DFT results

Q: What does DFT-r2SCAN give for Ti₆NbIn in Pm-3?
A: The d ln μ/d ln V of the magnetic moment μ is 2.02 and the bulk modulus is 113 GPa.

Task: estimate the DFT-r2SCAN result for Zr₄Cu₃Ga in Pmm2.
Answer: d ln μ/d ln V of the magnetic moment μ 3.61 and bulk modulus 122 GPa

Q: What does DFT-r2SCAN give for Ti₂TeS₂ in P2₁/m?
A: The d ln μ/d ln V of the magnetic moment μ is 1.15 and the bulk modulus is 46.1 GPa.

Task: estimate the r2SCAN+rVV10 result for Ba₄AsSe₃ in Pm-3m.
Answer: d ln μ/d ln V of the magnetic moment μ 0.03 and bulk modulus 38.8 GPa

Q: What does DFT-r2SCAN give for CrMn4Ru in C2?
A: The d ln μ/d ln V of the magnetic moment μ is 0.96 and the bulk modulus is 98.9 GPa.

Task: estimate the r2SCAN+U result for Sr4ScMoO8 in P2/m.
Answer: d ln μ/d ln V of the magnetic moment μ 0.18 and bulk modulus 130 GPa

Q: What does DFT-r2SCAN give for CePd₂Si in Pnma?
A: The d ln μ/d ln V of the magnetic moment μ is 0.92 and the bulk modulus is 111 GPa.

Task: estimate the DFT-r2SCAN result for ZrNi₄Rh in F-43m.
Answer: d ln μ/d ln V of the magnetic moment μ 1.98 and bulk modulus 209 GPa

Q: What does DFT-r2SCAN give for ZrCrB₄ in Pbam?
A: The d ln μ/d ln V of the magnetic moment μ is 2.75 and the bulk modulus is 245 GPa.

Q: What does DFT-r2SCAN give for Sr5Zn3 in I4/mcm?
A: The d ln μ/d ln V of the magnetic moment μ is 0.10 and the bulk modulus is 21.6 GPa.

Q: What does DFT-r2SCAN give for Sc4Co3Pt in Pmmm?
A: The d ln μ/d ln V of the magnetic moment μ is 1.71 and the bulk modulus is 113 GPa.

Q: What does DFT-r2SCAN give for Mg₂ZnRuO₆ in R3?
A: The d ln μ/d ln V of the magnetic moment μ is -0.03 and the bulk modulus is 143 GPa.

Task: estimate the DFT-r2SCAN result for La₂Co₃CuAs₄ in P-4m2.
Answer: d ln μ/d ln V of the magnetic moment μ 1.07 and bulk modulus 115 GPa

Task: estimate the DFT-r2SCAN result for Ni₄PtIn in F-43m.
Answer: d ln μ/d ln V of the magnetic moment μ 1.56 and bulk modulus 196 GPa

Task: estimate the DFT-r2SCAN result for Pr₂Co₇B₃ in P6/mmm (remark: 4f moments left out).
Answer: d ln μ/d ln V of the magnetic moment μ 1.63 and bulk modulus 173 GPa

Task: estimate the DFT-r2SCAN result for VFeCoIr in Pmmm.
Answer: d ln μ/d ln V of the magnetic moment μ 1.73 and bulk modulus 206 GPa